Simulation summary

When Na3Cl2Br [#164] is calculated with HSE06@PBE, the calculated minimum direct band gap is 5.452 eV.